First-principles data

| Crystal | Symmetry | System | Method | Remark | Result |
|---|---|---|---|---|---|
| TaAs (tantalum arsenide) | No. 109 | suspended 1.64 nm diameter [100]-oriented nanowire, 42 atoms/cell, cell formula Ta21As21, 300 K, I ∥ wire axis | PBEsol + non-self-consistent spin-orbit coupling on rescaled r²SCAN geometries | not checked against measurements; partly reconstructed from the ideal cut; functionals differ widely on its moments; its moments gain little, and may vanish with more k-points; the k-mesh may miscount a channel | ballistic conductance (Fermi level shifted by -0.2 eV) 4.48 G₀; ballistic conductance (Fermi level shifted by -0.1 eV) 4.68 G₀; ballistic conductance (Fermi level shifted by +0.1 eV) 3.51 G₀; ballistic conductance (Fermi level shifted by +0.2 eV) 4.23 G₀ |
| Nb (niobium metal) | No. 229 | suspended 0.65 nm diameter [100]-oriented nanowire, periodic cell of 6 atoms, current parallel to the wire, at 300 K | PBEsol + non-self-consistent spin-orbit coupling on rescaled r²SCAN geometries | not checked against measurements; functionals differ widely on its moments; its moments gain little, and may vanish with more k-points | ballistic conductance (Fermi level shifted by -0.2 eV) 7.63 G₀; ballistic conductance (Fermi level shifted by -0.1 eV) 7.33 G₀; ballistic conductance (Fermi level shifted by +0.1 eV) 5.64 G₀; ballistic conductance (Fermi level shifted by +0.2 eV) 7.57 G₀ |
| IrAl | No. 221 | suspended 0.48 nm diameter [100]-oriented nanowire, 4 atoms/cell, cell formula Al2Ir2, 300 K, I ∥ wire axis | PBEsol on rescaled r²SCAN geometries | not checked against measurements | ballistic conductance 2.28 G₀; ballistic conductance per cross-sectional area 0.988 ×10¹⁵ S/m²; ratio to the bulk's ballistic conductance per area 2.88; ratio to the bulk's conductivity (at the same constant relaxation time) 2.95; share of the ballistic conductance in the majority spin channel 44 % |
| W (tungsten) | No. 229 | suspended 1.01 nm diameter [100]-oriented nanowire, periodic cell of 16 atoms, current parallel to the wire, at 300 K | DFT (r2SCAN) | not checked against measurements | ballistic conductance 13.6 G₀; ballistic conductance per cross-sectional area 1.31 ×10¹⁵ S/m²; ratio to the bulk's ballistic conductance per area 1.50; ratio to the bulk's conductivity (at the same constant relaxation time) 1.00 |
| Al (aluminum) | No. 225 | suspended 1.51 nm diameter [100]-oriented nanowire, periodic cell of 45 atoms, current parallel to the wire, at 300 K | DFT (r2SCAN) | not checked against measurements | ballistic conductance 25.5 G₀; ballistic conductance per cross-sectional area 1.10 ×10¹⁵ S/m²; ratio to the bulk's ballistic conductance per area 0.747; ratio to the bulk's conductivity (at the same constant relaxation time) 0.615 |
| Ag (elemental silver) | No. 225 | suspended 0.57 nm diameter [100]-oriented nanowire, periodic cell of 6 atoms, current parallel to the wire, at 300 K | PBEsol + non-self-consistent spin-orbit coupling on rescaled r²SCAN geometries | not checked against measurements; very sensitive to the Fermi level | ballistic conductance (Fermi level shifted by -0.2 eV) 1.40 G₀; ballistic conductance (Fermi level shifted by -0.1 eV) 1.08 G₀; ballistic conductance (Fermi level shifted by +0.1 eV) 2.97 G₀; ballistic conductance (Fermi level shifted by +0.2 eV) 3.00 G₀ |
| CuAl2 | I4/mcm | free-standing 0.43 nm diameter [100] nanowire, 6 atoms per repeat, as Al4Cu2, 300 K, current along the wire | RPBE on rescaled r²SCAN geometries | not checked against measurements; partly reconstructed from the ideal cut | ballistic conductance (Fermi level shifted by -0.2 eV) 3.78 G₀; ballistic conductance (Fermi level shifted by -0.1 eV) 2.44 G₀; ballistic conductance (Fermi level shifted by +0.1 eV) 2.00 G₀; ballistic conductance (Fermi level shifted by +0.2 eV) 2.00 G₀ |
| Os (osmium) | No. 194 | suspended 1.5 nm diameter [0001]-oriented nanowire, periodic cell of 54 atoms, current parallel to the wire, at 300 K | DFT (r2SCAN) | not checked against measurements; magnetic here, unlike the bulk, perhaps spuriously; functionals differ widely on its moments; the k-mesh may miscount a channel | ballistic conductance (Fermi level shifted by -0.2 eV) 20.2 G₀; ballistic conductance (Fermi level shifted by -0.1 eV) 19.0 G₀; ballistic conductance (Fermi level shifted by +0.1 eV) 22.3 G₀; ballistic conductance (Fermi level shifted by +0.2 eV) 23.5 G₀ |
| Ta (tantalum metal) | No. 229 | suspended 0.57 nm diameter [111]-oriented nanowire, periodic cell of 4 atoms, current parallel to the wire, at 300 K | DFT (r2SCAN) | not checked against measurements; partly reconstructed from the ideal cut; magnetic here, unlike the bulk, perhaps spuriously | ballistic conductance (Fermi level shifted by -0.2 eV) 4.53 G₀; ballistic conductance (Fermi level shifted by -0.1 eV) 4.47 G₀; ballistic conductance (Fermi level shifted by +0.1 eV) 4.94 G₀; ballistic conductance (Fermi level shifted by +0.2 eV) 4.89 G₀ |
| NbAs | I41md | free-standing 1.29 nm diameter [110] nanowire, 36 atoms per repeat, as Nb18As18, 300 K, current along the wire | DFT (r2SCAN) | not checked against measurements; partly reconstructed from the ideal cut; the k-mesh may miscount a channel | ballistic conductance 5.02 G₀; ballistic conductance per cross-sectional area 0.299 ×10¹⁵ S/m²; ratio to the bulk's ballistic conductance per area 5.32; ratio to the bulk's conductivity (at the same constant relaxation time) 3.02 |
| Ru (ruthenium metal) | No. 194 | suspended 1.21 nm diameter [2-1-10]-oriented nanowire, periodic cell of 23 atoms, current parallel to the wire, at 300 K | PBEsol + non-self-consistent spin-orbit coupling on rescaled r²SCAN geometries | not checked against measurements; functionals differ widely on its moments; its moments gain little, and may vanish with more k-points | ballistic conductance 20.9 G₀; ballistic conductance per cross-sectional area 1.42 ×10¹⁵ S/m²; ratio to the bulk's ballistic conductance per area 0.975; ratio to the bulk's conductivity (at the same constant relaxation time) 0.579 |
| Au | Fm-3m | free-standing 1.31 nm diameter [111] nanowire, 55 atoms per repeat, 300 K, current along the wire | DFT (r2SCAN) | not checked against measurements | ballistic conductance 12.8 G₀; ballistic conductance per cross-sectional area 0.736 ×10¹⁵ S/m²; ratio to the bulk's ballistic conductance per area 0.872; ratio to the bulk's conductivity (at the same constant relaxation time) 0.517 |
| Cu (copper) | No. 225 | suspended 0.45 nm diameter [100]-oriented nanowire, periodic cell of 5 atoms, current parallel to the wire, at 300 K | RPBE on rescaled r²SCAN geometries | not checked against measurements; very sensitive to the Fermi level | ballistic conductance (Fermi level shifted by -0.2 eV) 1.03 G₀; ballistic conductance (Fermi level shifted by -0.1 eV) 1.02 G₀; ballistic conductance (Fermi level shifted by +0.1 eV) 2.91 G₀; ballistic conductance (Fermi level shifted by +0.2 eV) 3.03 G₀ |
| Mo3Si (trimolybdenum silicide) | No. 223 | suspended 0.48 nm diameter [100]-oriented nanowire, 6 atoms/cell, cell formula Mo4Si2, 300 K, I ∥ wire axis | PBEsol on rescaled r²SCAN geometries | not checked against measurements | ballistic conductance (Fermi level shifted by -0.2 eV) 3.46 G₀; ballistic conductance (Fermi level shifted by -0.1 eV) 0.649 G₀; ballistic conductance (Fermi level shifted by +0.1 eV) 0.655 G₀; ballistic conductance (Fermi level shifted by +0.2 eV) 2.47 G₀ |
| WSi2 | I4/mmm | free-standing 0.95 nm diameter [110] nanowire, 24 atoms per repeat, as W8Si16, 300 K, current along the wire | PBEsol on rescaled r²SCAN geometries | not checked against measurements; partly reconstructed from the ideal cut | ballistic conductance (Fermi level shifted by -0.2 eV) 2.87 G₀; ballistic conductance (Fermi level shifted by -0.1 eV) 2.40 G₀; ballistic conductance (Fermi level shifted by +0.1 eV) 2.68 G₀; ballistic conductance (Fermi level shifted by +0.2 eV) 2.64 G₀ |
| Pt (platinum) | No. 225 | suspended 0.63 nm diameter [100]-oriented nanowire, periodic cell of 8 atoms, current parallel to the wire, at 300 K | r²SCAN on rescaled PBEsol geometries | not checked against measurements; very sensitive to the Fermi level | ballistic conductance (Fermi level shifted by -0.2 eV) 4.74 G₀; ballistic conductance (Fermi level shifted by -0.1 eV) 4.68 G₀; ballistic conductance (Fermi level shifted by +0.1 eV) 2.80 G₀; ballistic conductance (Fermi level shifted by +0.2 eV) 5.36 G₀ |